First-principles data

In4PAs3 (R-3m), neutral As vacancy (site 2 of 2), 32-atom cell
functional: DFT (r2SCAN)
mean outward displacement of first-shell atoms from the defect site: 0.157 Å
maximum change in position of a host atom: 0.158 Å

hexagonal Mo2P3 (P-6m2), neutral P vacancy (V(P)) (4-fold site), supercell of 35 atoms
functional: DFT (r2SCAN)
mean outward displacement of first-shell atoms from the defect site: -0.032 Å
maximum change in position of a host atom: 0.174 Å

orthorhombic MgZn2Te3 (Cmc21), neutral Mg vacancy (V(Mg)), supercell of 24 atoms
functional: DFT (r2SCAN)
mean outward displacement of first-shell atoms from the defect site: -0.134 Å
maximum change in position of a host atom: 0.195 Å

monoclinic Sc4SiAsS2 (P2/m), neutral As vacancy (V(As)), supercell of 32 atoms
functional: DFT (r2SCAN)
mean outward displacement of first-shell atoms from the defect site: 0.044 Å
maximum change in position of a host atom: 0.049 Å